Computed values

Crystal & Space group & Case & Theory & Remark & Surface energy [J m⁻²] \\
\hline
cerussite (PbCO3) & Pnma & (011) surface & r2SCAN meta-GGA & - & 0.26 \\
monoclinic LiV$_{4}$Zn$_{3}$ (0 0 1) surface & C2/m, no. 12 & - & r2SCAN meta-GGA & - & 1.13 \\
TlSr2Cl5 & P21/c & (100) surface & r2SCAN+rVV10 & - & 0.38 \\
tetragonal CdF$_{2}$·2H$_{2}$O (1 1 4) surface & I$\bar{4}$m2, no. 119 & - & r2SCAN+rVV10 & perhaps lowered by a distortion & 0.43 \\
Ca3TeO6 & P21/c & (10-1) surface & r2SCAN meta-GGA & perhaps lowered by a distortion & 1.34 \\
gamma-CuI (2 1 1) surface & - & - & r2SCAN+rVV10 & - & 0.30 \\
triclinic In$_{8}$Ge$_{7}$O$_{24}$(CO$_{4}$) & P1, no. 1 & (1 1 $\bar{1}$) facet & r2SCAN meta-GGA & - & 0.98 \\
CoIrSi2 & P21/m & (010) surface, no spin & r2SCAN meta-GGA & - & 2.10 \\
monoclinic Sr$_{4}$Sn$_{2}$MoO$_{10}$ (1 0 0) surface & P2$_{1}$/c, no. 14 & - & r2SCAN meta-GGA & - & 0.76 \\
trigonal SrLaCuZnSi$_{2}$ (0001) surface & P3m1, no. 156 & - & r2SCAN meta-GGA & - & 1.07 \\
tetragonal Fe$_{2}$CoRhPd (1 1 0) surface & I4mm, no. 107 & - & r2SCAN meta-GGA & - & 2.13 \\
Pd4TlSb12 & Im-3 & (310) surface & r2SCAN meta-GGA & perhaps lowered by a distortion & 0.47 \\
Bi2MgTe4 & C2/m & (001) surface & r2SCAN meta-GGA & - & 0.12 \\
Sr23SiO24 & Cm & (100) surface & r2SCAN meta-GGA & - & 0.58 \\
tetragonal Al$_{2}$CS (1 0 1) surface & P$\bar{4}$m2, no. 115 & - & r2SCAN meta-GGA & may be polar & 1.44 \\
cubic Lu$_{3}$AlN (2 1 0) surface & Pm$\bar{3}$m, no. 221 & - & r2SCAN meta-GGA & - & 1.68 \\
tetragonal Ti$_{3}$Si$_{2}$ (1 0 0) surface & P4/mbm, no. 127 & - & r2SCAN meta-GGA & - & 2.38 \\
orthorhombic NaDyTi$_{2}$O$_{6}$ (0 1 0) surface & Pmn2$_{1}$, no. 31 & - & r2SCAN meta-GGA & - & 1.05 \\
tetragonal NaIr$_{4}$GaAl$_{2}$Ge (0 0 1) surface & P4/nmm, no. 129 & - & r2SCAN+rVV10 & - & 0.41 \\
orthorhombic Ga$_{2}$Al$_{7}$ (3 0 1) surface & Immm, no. 71 & - & r2SCAN meta-GGA & - & 0.80 \\
trigonal InGa$_{3}$Te$_{4}$ (01$\bar{1}$3) surface & P3m1, no. 156 & - & r2SCAN+rVV10 & may be polar & 0.58 \\
CaF2-type NiSi$_{2}$ (3 3 1) surface & - & treated as non-magnetic & r2SCAN meta-GGA & - & 1.24 \\
Pa3O & Immm & (121) surface & r2SCAN meta-GGA & - & 1.53 \\
orthorhombic Cd$_{4}$SeS$_{3}$ (2 3 0) surface & Pmn2$_{1}$, no. 31 & - & r2SCAN+rVV10 & - & 0.51 \\